Computed values

| compound | symmetry | case | method | remark | result |
|---|---|---|---|---|---|
| rhombohedral Sn4S3Se4Te | No. 160 | point defect Se_i^0, 24 atoms per supercell | DFT-PBEsol | - | density of states within about 0.4 eV of the Fermi level 0.244 states/eV per atom |
| tetragonal BaSrPo2 | No. 123 | - | PET-MAD-S 1.6 (machine-learned potential) | - | shear modulus (Hill average) 17.48 GPa; Young's modulus (Hill average) 44.25 GPa; energy of mixing from BaPo and SrPo in the Fm-3m structure 25.58 meV/atom; Poisson's ratio (Hill average) 0.266; longitudinal speed of sound in a polycrystal 2.967 km/s; transverse speed of sound in a polycrystal 1.675 km/s |
| orthorhombic Y3GeTe2 | No. 71 | point defect Va_Y^0 (site 2 of 2), vs. pure elements, 30 atoms/cell | DFT-HSE06 | doubtful: it includes the strain energy of another functional's geometry | formation energy 2.69 eV |
| tetragonal SrCo2PAs (100) | No. 107 | 3.8-Å-thick slab | DFT-PBEsol | - | density of states within about 0.2 eV of the Fermi level 0.948 states/eV per atom; largest spin moment on one atom 0.756 μB |
| CaH2PbO2Br2 | Cm | (010) surface, 9.7 Å film | DFT-PBEsol | doubtful: the cell isn't fully relaxed | ionization potential 5.73 eV |
| YRu2GeSi | I4mm | (100) surface, 8.3 Å film | r2SCAN-L | - | density of states within about 0.2 eV of the Fermi level 0.778 states/eV per atom |
| tetragonal AgCu2GaS4 | No. 121 | point defect P_S, substitution level 1/16 | DFT-r2SCAN | - | lattice constant a 5.437 Å; lattice constant c 10.41 Å; mean distance from the doped site to its 4 nearest neighbours 2.308 Å; change in volume per atom -0.035 % |
| tetragonal NaAgC2 (110) | No. 123 | 7.9-Å-thick slab | DFT-r2SCAN | - | surface energy 0.22 J/m² |
| NpTe | Fm-3m | (110) surface, 4.3 Å film | DFT-HSE06 | - | density of states within about 0.2 eV of the Fermi level 0.219 states/eV per atom; spin polarisation near the Fermi level 97.45 %; largest spin moment on one atom 4.084 μB |
| tetragonal Cs4RhO4 (100) | No. 87 | 17.2-Å-thick slab | sX-LDA | not the ground state | electron affinity 1.24 eV |
| tetragonal CaCu9Cd2 (100) | No. 127 | 4.1-Å-thick slab | r2SCAN+SOC | doubtful: it includes the strain energy of another functional's geometry | surface energy 1.40 J/m² |
| angelellite (Fe4As2O11) | P-1 | Sn substituting for Fe (site 2 of 2), 1 in 8 | r2SCAN+rVV10 | not the ground state; doubtful: it includes the strain energy of another functional's geometry | substitution energy -0.44 eV |
| Y6ScAlN8 | P2/m | neutral Y vacancy (site 1 of 4), 32-atom cell, from the pure elements | DFT-PBEsol | doubtful | formation energy 8.95 eV |
| tetragonal AuAl | No. 140 | point defect Ni_Al, substitution level 1/16 | optPBE-vdW | doubtful: it includes the strain energy of another functional's geometry | substitution energy 1.32 eV |
| monoclinic Hf2SSe3 | No. 10 | 2D sheet, layer count 2 | DFT-r2SCAN | - | ionization potential 5.95 eV |
| AgNCO | R-3 | In substituting for Ag, 8.33% In | DFT-r2SCAN | - | calculated widest gap near the Fermi level 2.656 eV; calculated gap between filled and empty levels 2.656 eV |
| HfTiGe4 | C2/m | (110) surface, 5.9 Å film | DFT-r2SCAN | doubtful: it includes the strain energy of another functional's geometry | surface energy 1.08 J/m² |
| trigonal Cd3ZnS2Te2 | No. 156 | point defect Va_Zn^0, vs. pure elements, 32 atoms/cell | DFT (LDA) | doubtful: it includes the strain energy of another functional's geometry | formation energy 2.65 eV |
| tetragonal Ti5NbCo4 | No. 123 | - | optB88-vdW | - | density of states within about 0.2 eV of the Fermi level 1.149 states/eV per atom; spin polarisation near the Fermi level 2.40 %; largest spin moment on one atom 0.741 μB |
| triclinic CuC2NH2Br | No. 2 | 2D sheet, layer count 2 | PET-OMAD-S+D3(BJ) (machine-learned potential) | - | cleavage energy 0.37 J/m² |
| trigonal SrRuTeO6 | No. 149 | - | DFT-HSE06 | - | calculated band gap 1.90 eV |
| Pt4S5Te3 | Pm | neutral S interstitial, 24-atom cell, from the pure elements | r2SCAN-L | doubtful: it includes the strain energy of another functional's geometry | formation energy 1.44 eV |
| triclinic Ga2Al2N3As | No. 1 | point defect Al_As^0 (next to 1 Al and 3 Ga), 32 atoms per supercell | DFT-r2SCAN | - | mean outward shift of the defect site's first shell of neighbours 0.015 Å; largest shift of a host atom 0.188 Å |
| In3Ga3Se8 | R-3m | neutral Ga vacancy (6-fold site), 28-atom cell | MS-B86bl | - | density of states within about 0.4 eV of the Fermi level 0.107 states/eV per atom |
| monoclinic Ti3Bi | No. 5 | point defect Va_Ti^0 (8-fold site), Ti-rich limit, 32-atom supercell | PET-OMAD-S (machine-learned potential) | - | formation energy 1.12 eV |
| stannite Ag2ZnSnS4 | - | point defect Pd_Ag, substitution level 1/8 | r2SCAN+D3(BJ)-ATM | - | net spin moment of the cell 1 μB; largest spin moment on one atom 0.469 μB |
| tetragonal SrCo2N2 (101) | No. 140 | 12.1-Å-thick slab | DFT-r2SCAN | - | work function 3.64 eV |
| Hg2Zn3S4Se | I-4m2 | (100) surface, 3.9 Å film | DFT (LDA) | - | electron affinity 3.85 eV |
| tetragonal CdFe2O4 | No. 141 | - | DFT (LDA) | - | largest spin moment on one atom 3.957 μB |
| trigonal CaPdSeO6 (11-20) | No. 149 | 10.0-Å-thick slab | DFT-PBEsol | - | surface energy 1.38 J/m² |
| orthorhombic CrGe2 (001) | No. 62 | 4.1-Å-thick slab | HSE12 | - | density of states within about 0.2 eV of the Fermi level 0.398 states/eV per atom; spin polarisation near the Fermi level 3.31 %; largest spin moment on one atom 3.681 μB |
| tetragonal GaAl4As3Sb2 (100) | No. 119 | 8.3-Å-thick slab | DFT-r2SCAN | - | calculated smallest direct gap 1.377 eV |